First-principles data

Fe4CoNi [Amm2] was studied in r2SCAN (remark: doubtful: it includes the strain energy of another functional's geometry), where its ΔEf equals -0.1 eV atom⁻¹.
HfMn4Al8 [I4/mmm] was studied in MACE-MPA-0 (machine-learned potential), where its ΔEf equals -0.4 eV atom⁻¹.
MgGeSi2As4 [I-4] was studied in PET-OMat-S (machine-learned potential), where its ΔEf equals -0.1 eV atom⁻¹.
Within PBEsol, CoNi3Si8 [Cmmm] is found to have a ΔEf of -0.5 eV atom⁻¹.
Within PBE, Tm7Co5In6Si3 [P-6] is found to have a ΔEf of -0.5 eV atom⁻¹.
SnCO4 [Cc] was studied in RPBE (remark: doubtful: it relaxed to a cell whose proportions differ from the given one's by over 8%), where its ΔEf equals -1.0 eV atom⁻¹.
SbBN2 [P-62m] was studied in LDA (remark: doubtful: it includes the strain energy of another functional's geometry), where its ΔEf equals 0.2 eV atom⁻¹.
Al2SeS [P-6m2] was studied in PBE+D4, where its ΔEf equals -0.8 eV atom⁻¹.
zirconium diselenide [Fm-3m] was studied in PET-OMat-S (machine-learned potential) (remark: doubtful: it includes the strain energy of another functional's geometry), where its ΔEf equals -1.0 eV atom⁻¹.
Within PET-MAD-S 1.6 (machine-learned potential), Ga6BSb7 [R3m] is found to have a ΔEf of -0.1 eV atom⁻¹.
Within PBE, HgBiO2 [P6_3/mmc] is found to have a ΔEf of -0.6 eV atom⁻¹.
Within LDA, InB3N4 [Pmm2] (remark: doubtful: it includes the strain energy of another functional's geometry) is found to have a ΔEf of -0.5 eV atom⁻¹.
Within SevenNet-l3i5 (machine-learned potential), copper(II) selenide [F-43m] is found to have a ΔEf of -0.1 eV atom⁻¹. Experiment gives CuSe (P63/mmc) a formation enthalpy of -39.5 kJ/mol (298 K).
Within LDA, ZrSi3C4 [R3m] (remark: doubtful: it includes the strain energy of another functional's geometry) is found to have a ΔEf of -0.1 eV atom⁻¹.
LuAg2 [I4/mmm] was studied in PBE, where its ΔEf equals -0.3 eV atom⁻¹.
Ag2In [P63/mmc] was studied in PBE, where its ΔEf equals 0.0 eV atom⁻¹.
GeHfO4 [Cmmm] was studied in SevenNet-0 (machine-learned potential), where its ΔEf equals -2.6 eV atom⁻¹.
Within r2SCAN, AlTa5C6 [P-3m1] is found to have a ΔEf of -0.6 eV atom⁻¹.
Within SevenNet-0 (machine-learned potential), Hf2ZrGeO8 [Pmm2] is found to have a ΔEf of -2.9 eV atom⁻¹.
ordered GeS0.5Se0.5 [Pmc2_1] was studied in SevenNet-0 (machine-learned potential) (remark: doubtful: it includes the strain energy of another functional's geometry), where its ΔEf equals -0.3 eV atom⁻¹.
Within LAK, ordered Sn0.75Si0.25 [P3m1] is found to have a ΔEf of 0.2 eV atom⁻¹.
Pb2HfNbO6 [I4/m] was studied in SevenNet-l3i5 (machine-learned potential), where its ΔEf equals -2.2 eV atom⁻¹.
Within PBEsol, SnGeTiSiO8 [Imm2] is found to have a ΔEf of -2.3 eV atom⁻¹.
Within PBEsol, ordered Sn0.5Ge0.3Si0.2 [Cm] is found to have a ΔEf of 0.1 eV atom⁻¹.
GdPrNi7P4 [Pmn2_1] was studied in PBE+U, where its ΔEf equals -0.8 eV atom⁻¹.
Within r2SCAN, Mg2MoC2F [P-6m2] (remark: doubtful: it includes the strain energy of another functional's geometry) is found to have a ΔEf of -0.8 eV atom⁻¹.
Within PBE, LaIn3B4O12 [R32] is found to have a ΔEf of -2.3 eV atom⁻¹.
Bi7AsS4 [P3m1] was studied in SevenNet-0 (machine-learned potential) (remark: doubtful: it includes the strain energy of another functional's geometry), where its ΔEf equals -0.1 eV atom⁻¹.
TiTa2CN2 [P-3m1] was studied in r²SCAN+rVV10 (remark: doubtful: it includes the strain energy of another functional's geometry), where its ΔEf equals -1.3 eV atom⁻¹.
Fe6ZnSi [P2/m] was studied in PBE, where its ΔEf equals 0.0 eV atom⁻¹.
SnCdSSe [R3m] was studied in MACE-MPA-0 (machine-learned potential), where its ΔEf equals -0.5 eV atom⁻¹.
V2TaMoC4 [C2/m] was studied in r2SCAN (remark: doubtful: it includes the strain energy of another functional's geometry), where its ΔEf equals -0.4 eV atom⁻¹.